When β-Ga2O3 (C2/m) with Ta on 2.5% of the Ga sites (9.5×10²⁰ cm⁻³) (periodic array of neutral dopants, site beside 6 O, at the undoped r2SCAN lattice, site symmetry m, no spin-orbit coupling) is calculated with TASK on r2SCAN geometries (remark: not checked against measurements), the height of the Fermi level above the conduction band bottom in the undoped crystal with the same free-electron density and a uniform neutralising background is 0.976 eV.
When P-doped ZnO (P63mc, 2.78% of Zn sites substituted, 1.2×10²¹ cm⁻³) (neutral dopants repeated periodically, r2SCAN lattice constants of the undoped host, site symmetry m (Cs), SOC neglected) is calculated with HSE06 on r2SCAN geometries (remark: not checked against measurements; another form is close in energy, and other methods may prefer it), the Fermi level position above the CBM is 1.012 eV.
We ran DFT (r2SCAN) on Ia-3 In2O3 containing 1.9×10²¹ I atoms/cm³ in place of 4.17% of the O atoms (periodic dopants in charge state q = 0, undoped lattice parameters from r2SCAN, w/o SOC) (remark: not checked against measurements) and found that its height of the Fermi level above the conduction band bottom in the undoped crystal with the same free-electron density and a uniform neutralising background is 1.702 eV.
We ran DFT (r2SCAN) on InN (P63mc) with Te on 6.25% of the N sites (2.0×10²¹ cm⁻³) (periodic array of neutral dopants, at the undoped r2SCAN lattice, no spin-orbit coupling) (remark: not checked against measurements) and found that its height of the Fermi level above the conduction band bottom in the undoped crystal with the same free-electron density and a uniform neutralising background is 2.067 eV.
We ran DFT (r2SCAN) on Ta-substituted R3m InGaZnO4 (Zn-site fraction 6.25%, dopant density 7.7×10²⁰ cm⁻³) (Ga and Zn ordered into separate layers, periodic C1h impurity centers in the neutral charge state, lattice vectors from r2SCAN before doping, SOC off) (remark: not checked against measurements) and found that its Fermi level position above the CBM is 1.699 eV.
When crystalline BP (F-43m) containing 3.12 S_P impurities per hundred P sites (1.3×10²¹ cm⁻³) (periodic dopants in charge state q = 0, undoped lattice parameters from r2SCAN, w/o SOC) is calculated with LAK on r2SCAN geometries (remark: not checked against measurements), the Fermi level relative to the conduction band minimum in the rigid-band model of the undoped host with the same number of electrons is 0.296 eV and the g(EF) of the undoped host in the rigid-band model at equal electron concentration is 6.9e+21 per eV per cm³.